Simulation summary

## Mo growth on Mo(321) by thermal ALD, half-cycle A: Mo(CO)6, half-cycle B: O2, doses: 10 Pa for 2 s then 100 Pa for 10 s, with 5 s purges
a mean-field microkinetic model on r2SCAN+rVV10//rev-vdW-DF2 (worse than guessing on published processes) results
remark: this model missed its lab check; every site acts as a step edge in the model; the model has no sink for the precursor's carbon, so any that stays limits growth; saturation is unsure, as dense layers rebuild the surface; unlimited, CVD-like growth from an endless supply of gas, with solid C favoured
net Mo growth per cycle (300 °C): 5000 atoms/nm²
net Mo growth per cycle (400 °C): 50000 atoms/nm²